Computed values

chalcopyrite CdSnP2 (space group I-42d), P vacancy by DD-RSH-CAM -> (0/+) level relative to the valence band maximum 0.63 eV, (0/+) level's depth below the conduction band minimum 0.60 eV, (-/0) level relative to the valence band maximum 0.88 eV, (-/0) level's depth below the conduction band minimum 0.35 eV
4H-carborundum, complex of a Ti-for-Si substitution and F in an interstitial position ($\mathrm{Ti_{Si}}$–$\mathrm{F_{i}}$) by HSE -> pair binding energy (positive means attraction) for Fermi level at the valence band maximum 1.29 eV, pair binding energy (positive means attraction) for Fermi level in the middle of the gap 0.66 eV, pair binding energy (positive means attraction) for Fermi level at the conduction band minimum 0.53 eV, pair binding energy (positive means attraction) for neutral defects 0.74 eV
V$_2$Ba$_2$Te$_2$O$_{11}$ (space group P2$_1$/m, No. 11), (100) face, terminated by 2 O, with 2 Ba beneath, from the bulk band edges by r²SCAN -> CBM depth below vacuum 2.31 eV
2H-copper aluminum dioxide, native Al interstitial ($\mathrm{Al_{i}}$), in the growth that favours it most by r2SCAN with HSE06 band edges -> formation energy with the Fermi level at midgap 9.10 eV
CdMg$_3$Se$_4$ (space group P$\bar{4}$3m, No. 215), (110) face, Mg$_2$Se$_2$-terminated, with MgCdSe$_2$ beneath, from the bulk band edges by HSE -> CBM depth below vacuum 3.67 eV
zinc-blende ZnSe, complex of a Cl-for-Se substitution and a Se vacancy defect ($\mathrm{Cl_{Se}}$–$\mathrm{Vac_{Se}}$) by HSE (remark: the host may rearrange around Cl_Se–v_Se(-1)) -> pair binding energy (positive means attraction) for Fermi level at the conduction band minimum 1.06 eV
stannite-type CdCu$_2$SiTe$_4$, (001) face, terminated by a half-occupied layer of Cu, with 2 Te beneath, from the bulk band edges by r2SCAN+rVV10 -> CBM depth below vacuum 3.85 eV
calcium indium sulfide (CaIn$_2$S$_4$) (space group Cccm, No. 66), In-on-Ca antisite defect ($\mathrm{In_{Ca}}$) by HSE -> (0/+) level relative to the valence band maximum 1.53 eV, (0/+) level's depth below the conduction band minimum 1.57 eV, (-/0) level relative to the valence band maximum 1.59 eV, (-/0) level's depth below the conduction band minimum 1.52 eV
Sr2Sb2O2S3 (space group C2/m), (20-1) surface, ending in S over Sb by r²SCAN -> displacement of surface sulfur atoms away from the middle of the slab -0.08 angstrom
wurtzite zinc monoxide (space group P6$_3$mc, No. 186), complex of a Cl-for-O substitution and an O vacancy defect ($\mathrm{Cl_{O}}$–$\mathrm{Vac_{O}}$) by HSE -> metastable (2+/3+) level relative to the valence band maximum 1.51 eV, metastable (2+/3+) level's depth below the conduction band minimum 1.02 eV, metastable (+/2+) level relative to the valence band maximum 0.87 eV, metastable (+/2+) level's depth below the conduction band minimum 1.66 eV
orthorhombic-I HfO2 (space group Pbca) by r²SCAN -> atomization energy per atom with SOC 7.68 eV atom⁻¹; vs measured: HfO2 (monoclinic, P21/c): cohesive energy = 7.6959 eV per atom (0 K)
Ga$_5$In$_3$O$_{12}$ (space group Ia$\bar{3}$d, No. 230), neutral O vacancy defect ($\mathrm{Vac_{O}}$), O-rich by r²SCAN -> defect formation energy 4.27 eV